DFT results

r2SCAN gives LiScTiO$_4$ (space group #26) an energy of formation of -3.29 eV/atom.

r2SCAN gives LiSn (space group #171) a density of 4.38 g/cm³, an energy above competing phases of 98 meV/atom, a cohesive energy of 2.65 eV/atom and a states at Fermi level of 0.04 per eV per atom.

r2SCAN gives TiGeSb (space group #129) a bulk modulus of 107 GPa.

PBE predicts that CsVCl6 (space group C2/c) has a net moment of 0.00 μB/atom.

r2SCAN predicts that LiIr$_3$ (space group #194) has a net moment of 0.00 μB/atom.

r2SCAN gives Li$_2$CaOs$_2$O$_7$ (space group #139) a volume of 11.0 Å³/atom.

PBE predicts that Rh$_9$Te (space group #129) (treated as non-magnetic) has a volume of 16.3 Å³/atom.

r²SCAN+U+rVV10 predicts that Rb3CrF6 (space group Fm-3m) (remark: the magnetic order is undecided) has a largest atomic moment of 2.40 μB, a magnetisation of 0.19 T and a lead of parallel spins over the best other order of 0.0 meV per magnetic atom.

r2SCAN predicts that RuOF$_3$ (space group #5) has a volume of 12.3 Å³/atom.

HSE06 predicts that BiSbS$_2$F$_2$ (space group #4) has a calculated least direct gap of 2.25 eV.

r²SCAN+rVV10 predicts that RbK2Au3Bi2 (space group R-3m) has a calculated band gap of 0.99 eV.

HSE06 predicts that RbHgCl3 (space group Pm-3m) has a calculated least direct gap of 2.19 eV.